Computed values

Within HSE06@PBE, sodalite-type Cd4Al6O12S (-2% uniaxial strain parallel to [111]) is found to have a calculated direct gap E_g,dir of 4.286 eV.